Relaxed structures from a DFT study of the gas-phase abstraction RhH(CO)4 + Cl → Rh(CO)4 + HCl

They can include metastable forms and fragments. Learned potentials proposed many of the starting structures.

The reactants' complex (4 C, 1 Cl, 1 H, 4 O and 1 Rh atoms, doublet), relaxed in ωB97X-D3(BJ):
11
pbc="F F F"
Rh -0.014 -0.016 0.066
C -1.492 -0.45 -1.079
O -2.382 -0.721 -1.729
C 1.514 0.291 -1.321
O 2.395 0.477 -1.999
C 0.532 -2.049 0.589
O 0.518 -2.94 1.284
C -0.53 2.14 0.283
O -1.045 2.924 0.916
H -1.059 -0.19 1.208
Cl 1.562 0.534 1.782
